r2SCAN+rVV10 gives the band of the Si-O stretch of OH bonded to Si (the higher in wavenumber of 2 such; one mode per cell) at the reacting site after the step Zn-O-H* + Hf(NMe2)4 → Zn-O-Hf(NMe2)3* + HNMe2 (earlier: ZnMe2 binds at O-H and loses Me as CH4, then H2O replaces the grafted group's Me with OH, releasing CH4) on hydroxylated α-cristobalite SiO2(101) (single silanols, 4.9 OH/nm²) (lateral cell size 1.6 nm²) (remark: the product may have lower forms) an average length of the bonds undergoing the stretching vibration of 1.606 Å and a longitudinal Cartesian force constant between the bonded atoms of 29.4 eV/Å².